NbLi$_3$S$_4$ in P$\bar{4}$3m | DFT (PBEsol) | volume 27.1 Å³ per atom